Simulation summary

gaseous CoCp(py)⁻, doublet, anion of: (cyclopentadienyl)(pyridine)cobalt by r2SCAN-D4//ωB97X-D3(BJ) => quartet-state electronic energy with respect to the doublet state 0.31 eV
gaseous PdF(hfac)⁺, doublet, cation of: fluoro(hexafluoroacetylacetonato)palladium by ωB97M-V//ωB97X-D3(BJ) => quartet-state electronic energy with respect to the doublet state 0.40 eV